Simulation summary

## Li6Hf2ZrN6 in P-31m
DFT (r2SCAN) results
average volume of lithium atoms by Bader partitioning: 2.9 Å³
average volume of hafnium atoms by Bader partitioning: 10.6 Å³
average volume of zirconium atoms by Bader partitioning: 10.7 Å³
average volume of nitrogen atoms by Bader partitioning: 16.7 Å³

## Ca3YHf2As6 in C2/m
DFT (r2SCAN) results
average volume of calcium atoms by Bader partitioning: 13.8 Å³
average volume of yttrium atoms by Bader partitioning: 15.2 Å³
average volume of hafnium atoms by Bader partitioning: 14.5 Å³
average volume of arsenic atoms by Bader partitioning: 33.1 Å³

## trigonal BaCa<sub>3</sub>Pd<sub>8</sub> in P3m1, #156
DFT (r2SCAN) results
average volume of barium atoms by Bader partitioning: 23.0 Å³
average volume of calcium atoms by Bader partitioning: 13.7 Å³
average volume of palladium atoms by Bader partitioning: 21.3 Å³

## Ti4Ru3Ir in Pmmm
DFT (r2SCAN) results
average volume of titanium atoms by Bader partitioning: 9.0 Å³
average volume of ruthenium atoms by Bader partitioning: 19.4 Å³
average volume of iridium atoms by Bader partitioning: 21.5 Å³

## cubic Ra<sub>2</sub>YbSbO<sub>6</sub> in Fm-3m, #225
DFT (r2SCAN) results
average volume of radium atoms by Bader partitioning: 24.8 Å³
average volume of ytterbium atoms by Bader partitioning: 11.9 Å³
average volume of antimony atoms by Bader partitioning: 8.9 Å³
average volume of oxygen atoms by Bader partitioning: 13.6 Å³

## UO2Br in Cmcm
r2SCAN+rVV10 results
average volume of uranium atoms by Bader partitioning: 16.0 Å³
average volume of oxygen atoms by Bader partitioning: 14.6 Å³
average volume of bromine atoms by Bader partitioning: 37.7 Å³

## trigonal CsBiSnBr<sub>6</sub> in P312, #149
r2SCAN+rVV10 results
average volume of cesium atoms by Bader partitioning: 40.9 Å³
average volume of bismuth atoms by Bader partitioning: 22.3 Å³
average volume of tin atoms by Bader partitioning: 23.9 Å³
average volume of bromine atoms by Bader partitioning: 43.2 Å³

## tetragonal Sc<sub>2</sub>MnInC in P4/mmm, #123
DFT (r2SCAN) results
average volume of scandium atoms by Bader partitioning: 11.2 Å³
average volume of manganese atoms by Bader partitioning: 15.3 Å³
average volume of indium atoms by Bader partitioning: 31.6 Å³
average volume of carbon atoms by Bader partitioning: 15.1 Å³

## Ti4Pd2Pt3 in C2/m
DFT (r2SCAN) results
average volume of titanium atoms by Bader partitioning: 9.9 Å³
average volume of palladium atoms by Bader partitioning: 17.8 Å³
average volume of platinum atoms by Bader partitioning: 21.3 Å³

## orthorhombic Sc<sub>2</sub>CoCuIn<sub>4</sub> in Amm2, #38
DFT (r2SCAN) results
average volume of scandium atoms by Bader partitioning: 12.9 Å³
average volume of cobalt atoms by Bader partitioning: 17.7 Å³
average volume of copper atoms by Bader partitioning: 17.8 Å³
average volume of indium atoms by Bader partitioning: 23.2 Å³

## Sr3Mo2N6 in Imm2
DFT (r2SCAN) results
average volume of strontium atoms by Bader partitioning: 17.4 Å³
average volume of molybdenum atoms by Bader partitioning: 12.0 Å³
average volume of nitrogen atoms by Bader partitioning: 16.6 Å³

## tetragonal ZrNbW<sub>6</sub> in P4/mmm, #123
DFT (r2SCAN) results
average volume of zirconium atoms by Bader partitioning: 12.6 Å³
average volume of niobium atoms by Bader partitioning: 13.7 Å³
average volume of tungsten atoms by Bader partitioning: 17.8 Å³

## tetragonal ErNiBC in P4/nmm, #129
DFT (r2SCAN) results
average volume of erbium atoms by Bader partitioning: 13.4 Å³
average volume of nickel atoms by Bader partitioning: 11.8 Å³
average volume of boron atoms by Bader partitioning: 6.4 Å³
average volume of carbon atoms by Bader partitioning: 15.3 Å³

## monoclinic BaAgBiSe<sub>3</sub> in P2<sub>1</sub>/m, #11
r2SCAN+rVV10 results
average volume of silver atoms by Bader partitioning: 19.8 Å³
average volume of barium atoms by Bader partitioning: 27.5 Å³
average volume of bismuth atoms by Bader partitioning: 23.0 Å³
average volume of selenium atoms by Bader partitioning: 33.7 Å³

## Y2Co3Si in R-3m
DFT (r2SCAN) results
average volume of yttrium atoms by Bader partitioning: 14.3 Å³
average volume of cobalt atoms by Bader partitioning: 15.7 Å³
average volume of silicon atoms by Bader partitioning: 18.0 Å³

## orthorhombic Cs<sub>5</sub>As<sub>2</sub>Br<sub>2</sub> in Cmce, #64
r2SCAN+rVV10 results
average volume of cesium atoms by Bader partitioning: 40.6 Å³
average volume of arsenic atoms by Bader partitioning: 44.1 Å³
average volume of bromine atoms by Bader partitioning: 46.2 Å³

## orthorhombic Ti<sub>5</sub>Pd<sub>9</sub>P<sub>7</sub> in Amm2, #38
DFT (r2SCAN) results
average volume of titanium atoms by Bader partitioning: 9.9 Å³
average volume of palladium atoms by Bader partitioning: 15.9 Å³
average volume of phosphorus atoms by Bader partitioning: 16.0 Å³

## hexagonal ScPtSn in P-62m, #189
DFT (r2SCAN) results
average volume of scandium atoms by Bader partitioning: 11.2 Å³
average volume of platinum atoms by Bader partitioning: 26.4 Å³
average volume of tin atoms by Bader partitioning: 21.0 Å³

## orthorhombic LiNdGe<sub>2</sub> in Pnma, #62
DFT (r2SCAN) results
average volume of lithium atoms by Bader partitioning: 3.6 Å³
average volume of neodymium atoms by Bader partitioning: 21.8 Å³
average volume of germanium atoms by Bader partitioning: 28.6 Å³

## URb3Cl7 in Cm
r2SCAN+U results
average volume of rubidium atoms by Bader partitioning: 28.8 Å³
average volume of uranium atoms by Bader partitioning: 18.8 Å³
average volume of chlorine atoms by Bader partitioning: 34.6 Å³

## hexagonal Pd<sub>6</sub>InTe<sub>2</sub> in P-62m, #189
DFT (r2SCAN) results
average volume of palladium atoms by Bader partitioning: 17.7 Å³
average volume of indium atoms by Bader partitioning: 15.0 Å³
average volume of tellurium atoms by Bader partitioning: 20.4 Å³

## NaZnPO4 in P21/c
DFT (r2SCAN) results
average volume of sodium atoms by Bader partitioning: 8.9 Å³
average volume of zinc atoms by Bader partitioning: 11.1 Å³
average volume of phosphorus atoms by Bader partitioning: 2.8 Å³
average volume of oxygen atoms by Bader partitioning: 17.5 Å³

## HfNTe in Pmmn
r2SCAN+rVV10 results
average volume of hafnium atoms by Bader partitioning: 12.0 Å³
average volume of nitrogen atoms by Bader partitioning: 14.4 Å³
average volume of tellurium atoms by Bader partitioning: 43.8 Å³

## Ba4Y2Cu5PdO14 in Pmmm
r2SCAN+U results
average volume of barium atoms by Bader partitioning: 22.1 Å³
average volume of yttrium atoms by Bader partitioning: 11.9 Å³
average volume of copper atoms by Bader partitioning: 10.2 Å³
average volume of palladium atoms by Bader partitioning: 17.2 Å³
average volume of oxygen atoms by Bader partitioning: 12.3 Å³